We ran PBEsol on LaAuSb (#194) (relaxed using the r2SCAN functional) (remark: without dispersion, so weakly bound layers or chains may lie too far apart; its Fermi surface is small, so slight doping could change this greatly) and found that its ρλ along the a axis at constant λ is 227 ×10⁻¹⁶ Ω m², its ρ₀λ product along c (constant mean free path approximation) is 526 ×10⁻¹⁶ Ω m² and its product of bulk resistivity and electron mean free path ρ_0λ (constant λ, conductivity averaged over directions) is 280 ×10⁻¹⁶ Ω m².

When the point defect Sb_Ta in B-tantalum pentoxide (best-case growth conditions for incorporation, μ_Sb = -2.33 eV and μ_Ta = -8.07 eV with the elemental standard states as zero) is calculated with r²SCAN with HSE06 band edges (remark: not checked against measurements), the formation energy E_f of the defect with charge +2 for a Fermi level at the top of the valence band is -0.61 eV, the formation energy E_f of the defect with charge 0 for a Fermi level at the top of the valence band is -0.02 eV, the formation energy E_f of the defect with charge -1 for a Fermi level at the top of the valence band is 4.18 eV, the formation energy E_f of the defect with charge -2 for a Fermi level at the top of the valence band is 7.59 eV and the defect formation energy E^f for a mid-gap Fermi level is -0.02 eV.